DFT results

When the reaction O-H* + O-Hf(NEtMe)3* → (O)2Hf(NEtMe)2* + HNEtMe (later ligand exchange; following O-H* + Hf(NEtMe)4 → O-Hf(NEtMe)3* + HNEtMe; the grafted Hf is bonded to two O of the surface) on hydroxylated monoclinic HfO2(-111) with 2.3 terminal and 2.3 bridging OH/nm² (1.31 nm² surface cell) is calculated with rev-vdW-DF2//r2SCAN+rVV10 (remark: r2SCAN+rVV10 missed its lab check on barriers; a higher saddle may lie on the way; the path ends above the lowest product, and the step's own rise may be far lower), the overall barrier (largest rise from any state to a later one, desorption included) is 1.32 eV.
We ran LAK on r2SCAN geometries on an O atom (bonded to 1 In, 1 Ga and 1 Zn; to 2 In and 1 Ga without the defect; 3.66 Å from the defect) at interstitial H (charge -1; as a hydroxyl; nearest metals Ga at 2.3 Å, Ga at 2.6 Å, Zn at 2.6 Å, Ga at 2.7 Å and In at 2.9 Å) in amorphous mixed oxide of indium, gallium and zinc in the atomic proportions 3:2:1 (remark: such values missed their lab check; a learned potential made the glass; it may ionize in a larger cell; metals trap two of the electrons, and in HSE06 such forms are almost never as stable as charge +1) and found that its quadrupole coupling C_Q of ¹⁷O is 3.74 MHz.
We ran r2SCAN-D4//ωB97X-D3(BJ) on the gas-phase reaction of GaF3 with CH3C(O)OH to form Ga(CH3C(O)O)F2 by proton transfer and HF elimination (remark: the same calculation in ωB97M-V missed its lab check on activation energies; the saddle lies below the separated products) and found that its activation enthalpy at 298 K (from separated reactants, singlet path) is -78.3 kJ/mol.
We ran r²SCAN on B on Si's site next to Ga on Si's site in 4H-SiC [P63mc] (4H polytype, charge 0, C1 symmetry, local vibrational mode: the highest of 2, mostly of atoms other than the defect's B, in a phonon gap) and found that its share of the mode's kinetic energy (on a nearby C) is 0.38, its share of the mode's kinetic energy (on a C 1.70 Å from the defect's B) is 0.26 and its share of the mode's kinetic energy (on the defect's B) is 0.04.
When H_i in a-In-Ga-Zn-O (In:Ga:Zn = 2:1:3) (-1 charge state, H–Zn and H–In bond lengths 1.75 and 1.88 Å, shortest H···O distance 2.90 Å) is calculated with r²SCAN (remark: a learned potential made the glass; this method's wavenumbers just missed their lab check), the highest harmonic wavenumber of H is 1418 cm-1.
We ran rev-vdW-DF2//r2SCAN+rVV10 on NH2 adsorbed on chlorinated α-Al2O3(0001), with 5.1 terminal Cl and 5.1 bridging OH per nm² (coverage 0.73 per nm², reacted: NH3 (with H from the surface, unbound)) (remark: not checked against measurements; other products may be lower) and found that its reactive adsorption energy from the gas (negative if exothermic) is -1.72 eV.
When a Ta–La defect pair (Ta_Hf–La_Hf) in HZO [Pc] (polar orthorhombic phase, Hf and Zr in alternate (001) planes, charge -1, spin 1/2, about C1 symmetry, nucleus: Hf with 7 O at 2.04 to 2.27 Å, 5.11 Å from the atom with the most spin) is calculated with PBEsol on HSE06 geometries (remark: hardly checked against measurements for such a metal; the isotropic part lacks core polarization), the isotropic ¹⁷⁷Hf hyperfine coupling a is 2.18 MHz and the axial ¹⁷⁷Hf hyperfine coupling b (A∥ = a + 2b) is 0.05 MHz.
When near-interface In_Al in an a-Al2O3/a-In3GaZn2O8 stack (4.5 Å deep in the a-Al2O3 layer measured from interface 2, bonded to 5 O) is calculated with HISS (remark: one site in one model; shallow levels aren't counted), the stable charge across the gap of amorphous In3GaZn2O8 is 0.00 e.